Computed values

[HSE06] BiBa₄Li₄Sb₃ in I4mm: enthalpy of mixing ΔH_mix from the P4/nmm end members LiBaBi and LiBaSb = 1.079 meV per atom